DFT results

With ωB97X-D3(BJ), we obtain for gaseous MoO2HCl (name: chlorohydridodioxomolybdenum) a Hirshfeld charge on Mo of 0.86 e, a Hirshfeld net atomic charge on each oxygen of -0.31 e, a Hirshfeld charge on H of -0.09 e and a Hirshfeld charge on Cl of -0.16 e. Calculations on gaseous MoCl(PMe3)⁻ (quintet, anion of: chloro(trimethylphosphine)molybdenum) with ωB97X-D3(BJ) yield a Hirshfeld charge on Mo of -0.39 e, a Hirshfeld charge on Cl of -0.48 e, a Hirshfeld charge on the trimethylphosphine ligand of -0.13 e, a Hirshfeld spin population on the Mo atom of 3.57, a Hirshfeld spin population on the Cl atom of 0.08 and a spin population on PMe₃ (Hirshfeld) of 0.36.